Task: estimate the HSEsol result for La3Ga2 (I4/mmm) (remark: without LO-TO splitting).
Answer: highest zone-center phonon 128 cm-1

Task: estimate the DFT-HSE06 result for Cd2CuInS4 (I-42m).
Answer: calculated smallest direct gap 1.485 eV

Task: estimate the DFT-HSE06 result for Na2CuRhCl6 (R3) (remark: doubtful: two programs disagree under PBEsol).
Answer: lattice constant c 18.76 Å

Q: What does r2SCAN+D3(BJ) give for ZrSn2S5Se (P3m1) ((0001) in-plane biaxial strain of +0.8%)?
A: The volume is 23.7 Å³/atom.

Task: estimate the r2SCAN+rVV10 result for Ra2Fe4AsP3 (Amm2).
Answer: density of states within about 0.2 eV of the Fermi level 0.507 states/eV per atom

Task: estimate the PET-OMat-S (machine-learned potential) result for YScB4 (P6/mmm).
Answer: formation energy -0.69 eV/atom

Task: estimate the PET-OMAD-S+D3(BJ) (machine-learned potential) result for Ba2La4SO7 (R3m) ((0001) in-plane biaxial strain of +3%) (remark: without LO-TO splitting).
Answer: highest zone-center phonon 470 cm-1

Task: estimate the MACE-MPA-0 (machine-learned potential) result for Ca2SeH2 (P-3m1).
Answer: shear modulus (Hill average) 31.52 GPa, Young's modulus (Hill average) 76.83 GPa, elastic constant C11 78.77 GPa, elastic constant C12 21.12 GPa, elastic constant C13 30.83 GPa and elastic constant C33 89.55 GPa